DFT results

Q: What does PBEsol ΔSCF on r²SCAN+rVV10 geometries give for a surface W atom (bonded to H and 10 W, and to C of the adsorbate; level with the adsorbate-free surface's top heavy atom) beside intact adsorbed pyridine on bare W(110) (coverage 0.88 per nm²) (remark: its lab check passed, but had no case like this)?
A: The core-level W 4f7/2 binding energy (from the Fermi level, calibrated to one measured line) is 31.17 eV and the core-level W 4f7/2 binding-energy shift (relative to the substrate's own line) is -0.22 eV.